ZnGaInO$_{4}$ [P2/m, #10], F-F pair (F$_{\mathrm{O}}$–F$_{\mathrm{i}}$), Ga and Zn ordered in rows, charge +1, spin 1/2, on the O site with 2 Ga and 2 Zn at a mean 1.99 Å, about C1 symmetry, nucleus: O with 1 Ga at 1.81 Å and 2 Zn at 2.11 to 2.13 Å, with the most spin by PBEsol on HSE06 geometries → ¹⁷O isotropic hyperfine coupling constant -31.8 MHz, ¹⁷O anisotropic HFCC A$_{aniso}$ (A∥ = A$_{iso}$ + 2A_aniso) -64.0 MHz, ¹⁷O quadrupole coupling constant -4.97 MHz, net spin within the atom's Voronoi cell 0.406 electrons
m-HfO$_{2}$, substitutional Mn on the Hf site (MnHf), charge +2, spin 5/2, about C1 symmetry, nucleus: O with 3 Hf at 2.05 to 2.12 Å, 5.23 Å from the atom with the most spin by PBEsol on HSE06 geometries → ¹⁷O isotropic hyperfine coupling constant -1.82 MHz, ¹⁷O anisotropic HFCC A$_{aniso}$ (A∥ = A$_{iso}$ + 2A_aniso) -3.53 MHz, ¹⁷O quadrupole coupling constant -1.09 MHz, net spin within the atom's Voronoi cell 0.116 electrons